According to r2SCAN, an O atom (of a hydroxyl; neighbours Ga at 1.85 Å (which has 4 O), Zn at 1.99 Å (4 O); H at 0.975 Å; 0.98 Å from the defect) at an O vacancy holding two H (charge +2; as one H on metal and a hydroxyl; the missing O was bonded to 1 In, 1 Ga and 2 Zn; nearest metals Ga at 1.8 Å, In at 2.1 Å, Zn at 2.4 Å, Zn at 2.5 Å and In at 3.5 Å) in a-InGaZnO4 cooled at a rate of 270 × 10¹² K/s (remark: not checked against measurements; a learned potential made the glass; without the cell's charged background, about 0.2 eV higher per unit of positive charge; with the core hole its sign may differ) has an initial-state contribution to the O 1s binding energy shift from the average over O atoms in the defect-free film of 1.06 eV and an O 1s binding energy shift in the initial-state approximation, relative to the same atom without the defect of 1.50 eV.

At the r2SCAN level, an O atom (bonded to 2 In and 2 Zn; 3.21 Å from the defect) (the lower in shift of 2 such) at an O vacancy holding one H (charge +1; as H on metal; the missing O was bonded to 3 In and 1 Zn; nearest metals Zn at 1.8 Å, In at 2.2 Å, In at 2.3 Å, In at 2.5 Å and In at 3.6 Å) in amorphous mixed oxide of indium, gallium and zinc in the atomic proportions 5:1:3 (remark: not checked against measurements; a learned potential made the glass; without the cell's charged background, about 0.2 eV higher per unit of positive charge; with the core hole its sign may differ) shows an initial-state contribution to the O 1s binding energy shift from the average over O atoms in the defect-free film of -0.25 eV and an O 1s binding energy shift in the initial-state approximation, relative to the same atom without the defect of -0.13 eV.

According to r2SCAN, an O atom (bonded to 2 In, 1 Ga and 1 Zn; 3.32 Å from the defect) at an O vacancy holding one H (charge +1; as H on metal; the missing O was bonded to 1 In and 2 Ga; nearest metals Ga at 1.8 Å, In at 2.0 Å, Ga at 2.7 Å, Zn at 3.2 Å and In at 3.3 Å) in amorphous mixed oxide of indium, gallium and zinc in the atomic proportions 2:1:1 (remark: not checked against measurements; a learned potential made the glass; without the cell's charged background, about 0.2 eV higher per unit of positive charge; with the core hole its sign may differ) has an initial-state contribution to the O 1s binding energy shift from the average over O atoms in the defect-free film of -0.02 eV and an O 1s binding energy shift in the initial-state approximation, relative to the same atom without the defect of 0.09 eV.

At the r2SCAN level, an O atom (bonded to 1 Ga and 2 Zn; 2.89 Å from the defect) at an O vacancy holding one H (charge +1; as H on metal; the missing O was bonded to 2 Ga and 1 Zn; nearest metals Ga at 1.8 Å, Zn at 1.9 Å, Zn at 2.5 Å, Ga at 3.2 Å and Zn at 3.6 Å) in non-crystalline Ga-Zn oxide of metal composition Ga:Zn = 1:2 (remark: not checked against measurements; a learned potential made the glass; includes a lasting rearrangement of the glass; without the cell's charged background, about 0.2 eV higher per unit of positive charge; with the core hole its sign may differ) shows an initial-state contribution to the O 1s binding energy shift from the average over O atoms in the defect-free film of 0.08 eV and an O 1s binding energy shift in the initial-state approximation, relative to the same atom without the defect of 0.15 eV.